When an O atom (bonded to 1 In, 1 Ga and 2 Zn; 3.02 Å from the defect) at an O vacancy holding one H (charge +1; as H on metal; the missing O was bonded to 3 In; nearest metals In at 2.0 Å, In at 2.1 Å, In at 2.3 Å, Zn at 3.1 Å and In at 3.1 Å) in InGaZnO4 in the amorphous state is calculated with r2SCAN (remark: such values missed their lab check; a learned potential made the glass), the quadrupole coupling C_Q of ¹⁷O is -1.66 MHz and the field-gradient asymmetry η is 0.64.